{"compound": "Ta4NiGa", "space_group": "P4/mcc", "system": "(100) surface, another cut, no spin", "method": "r2SCAN meta-GGA", "surface energy [J/m2]": 2.92}
{"compound": "orthorhombic Al2VO5", "space_group": "Cmcm", "method": "r2SCAN+U", "volume [Å³/atom]": 10.0}
{"compound": "tetragonal CaCu6As4", "space_group": "I4/mmm", "system": "(103)-oriented surface", "method": "r2SCAN meta-GGA", "work function [eV]": 3.72}
{"compound": "Ba2Mg(CO3)3", "space_group": "P31c", "method": "r2SCAN meta-GGA", "density [g/cm³]": 3.96, "energy above competing phases [meV/atom]": 20, "cohesive energy [eV/atom]": 5.96}
{"compound": "monoclinic La2NiCoO6", "space_group": "P21/c", "method": "HSE06 hybrid DFT", "net moment [μB/atom]": 0.30}
{"compound": "trigonal LiAsTeO6", "space_group": "P312", "method": "r2SCAN meta-GGA", "bulk modulus [GPa]": 82}
{"compound": "monoclinic Ni2Pd3", "space_group": "C2/c", "system": "u: 6.8, double counting: fixed, bands: pbesol, kelvin: 600", "method": "PBEsol+DMFT at 600 K with U = 6.8 eV and a fixed double counting, paramagnetic", "paramagnet's gap by DMFT [eV]": 0.0, "mass enhancement by DMFT": 2.18, "electronic heat capacity coefficient γ by DMFT, per formula unit [mJ/(mol K²)]": 78.9, "paramagnet's largest lasting local moment along one axis by DMFT [μB]": 0.64, "largest instantaneous local moment along one axis by DMFT [μB]": 1.07}
{"compound": "monoclinic Zn3TeSe2", "space_group": "Cc", "method": "HSEsol", "volume [Å³/atom]": 24.1}
{"compound": "cubic Rb2LiAlF6", "space_group": "Fm-3m", "system": "(111)-oriented surface", "method": "r2SCAN meta-GGA", "ionization energy [eV]": 6.87}
{"compound": "tetragonal Ba4BiAsO", "space_group": "I4mm", "method": "a learned potential, at 300 K with vibrations, on a structure that the potential relaxed and DFT didn't", "volume at 300 K with vibrations by a learned potential [Å³ per atom]": 35.01}
{"compound": "zircon-type scandium vanadate", "method": "r2SCAN meta-GGA", "net moment [μB/atom]": 0.00}
{"compound": "rock-salt lanthanum antimonide", "method": "the RPA on the bulk modulus (on r2SCAN's orbitals)", "bulk modulus by the RPA [GPa]": 59.5, "expt.": "bulk modulus 71.5 GPa"}